Calculated properties

With LDA, we obtain for Ga-La co-doped wurtzite AlN with 16.7% Ga and 16.7% La on the cation sites (cell and ions relaxed to zero stress, single Al32Ga8La8N48 SQS cell) (remark: the same calculation in r2SCAN+rVV10 missed its lab check) an electromechanical coupling kt² of 4.3 %. With PBEsol, we obtain for Ir_4 cluster on the clean Ti-terminated TiN(111) surface (no reaction with the surface) (remark: the same calculation in r2SCAN+rVV10 missed its lab check; includes a change of the slab's own moment; a larger cell may hold a lower, longer shape; the slab's magnetism may be an artefact) an energy of the heaped or upright form less the flat-lying form of 3.40 eV.